DFT results

CdInAlSe4 [I-4], Cl substituting for Se, 1 in 20
functional: DFT (PBEsol)
substitution energy: 0.23 eV

β-FeSi2, Na_Si defect (site 1 of 2), 1 out of 16
functional: DFT-LDA
remark: doubtful
total spin magnetic moment of the cell: 0.001 Bohr magnetons
maximum atom-resolved spin moment: 0.001 Bohr magnetons

Np2NSb [#166]
functional: DFT-LDA
net spin moment: 1.79 μ_B/atom

TiRh5As [P4/mmm]
functional: r2SCAN meta-GGA
a: 3.903 Å
unit cell dimension c: 6.722 Å